According to r2SCAN+U (on a learned potential's structures, which DFT didn't relax again where its forces were small, with any size correction from that potential's own relaxations), pyrochlore La2Ti2O7 (space group Fd-3m) (ion: O, by: vacancy, directions: 3) has an E_m (O vacancy, 3D) of 0.39 eV.

According to r2SCAN meta-GGA, Cr4V16AsTe15 (space group Pm) has a mass density of 6.40 g/cm³, a decomposition energy (negative if stable) of 101 meV atom⁻¹, a cohesive energy of the solid of 3.95 eV per atom and a DOS at the Fermi level of 0.22 per eV per atom.

At the r2SCAN+rVV10 level, BaTa18Mo16As4 (space group P4/mmm) shows a decomposition energy (negative if stable) of 23 meV atom⁻¹ and a DOS at the Fermi level of 0.45 per eV per atom.

At the the study of adsorption in HSE06 (starting from r2SCAN's structures) level, a ZrCuHg(001) slab (space group Pnma, orthorhombic) shows a H adsorption energy (HSE06) of -0.61 eV, a HSE06 adsorption energy of OH of -0.58 eV and a HSE06-calculated ΔE_H* − ΔE_OH* of -0.03 eV.

At the r2SCAN+rVV10 level, CO2 (space group R-3c, rhombohedral) shows an E_ST(h⁺) of 0.11 eV and a hole polaron level above the VBM of 0.68 eV.

According to HSEsol, MgAl4O7 (space group C2/c, monoclinic) has a ΔE_f of -3.14 eV per atom.

At the r2SCAN meta-GGA level, MgNb3O6 (space group P6322, hexagonal) shows a bulk modulus B_0 of 144 GPa.

According to r2SCAN+rVV10, ZnAl6As4Se4 (space group I-4m2, tetragonal) has a net magnetization of 0.00 Bohr magnetons per atom.